Task: estimate the one-shot HSE06 on r2SCAN+rVV10 orbitals and geometries result for a free-standing (100) slab of antipolar orthorhombic (Pbca) ZrO2 with 4 cation layers (bare slab, Miller indices for a 10.1 × 5.3 × 5.1 Å cell) (remark: this method missed its lab check; the k-mesh can miss a band edge).
Answer: IP (bulk VBM, average of both sides) 8.50 eV

Q: What does one-shot HSE06 on r2SCAN+rVV10 orbitals and geometries give for a free-standing (010) slab of antipolar orthorhombic (Pbca) Hf0.5Zr0.5O2 with 6 cation layers (indices in the a, b, c = 10.0, 5.2, 5.1 Å setting, Hf/Zr alternating plane by plane, after adsorption of 2 H2O per side per 51 Å² cell) (remark: this method missed its lab check; sensitive to the arrangement of H; the k-mesh can miss a band edge)?
A: The IE from the bulk valence band edge (higher-E_vac face) is 8.11 eV and the bulk-referenced ionization potential on the side with the lower vacuum level is 7.85 eV.